LDA gives MgAgAlTe3 in Cm, No. 8 a hole mass (harmonic mean over directions) of 0.631 m_e.
mTASK predicts that CaZnGe2O6 in R-3, No. 148 (remark: doubtful) has a hole mass (harmonic mean over directions) of 2.321 m_e.
r²SCAN gives Cu2InBSe4 in Aem2, No. 39 (remark: doubtful: the gap is so narrow that the bands may be inverted) a hole mass (harmonic mean over directions) of 0.178 m_e.
GGA-PBEsol gives Na2ThP2 in P-3m1, No. 164 (remark: doubtful) a hole mass (harmonic mean over directions) of 1.105 m_e.